r2SCAN predicts that the C interstitial (C_i) in hexagonal TiB2 [P6/mmm] (alternative low-energy configuration, C coordinated to 2 B and 3 Ti, 1.61 Å from the closest B site of the defect-free lattice) has a minimum C-B distance of 1.58 Å and a minimum C-Ti distance of 1.91 Å.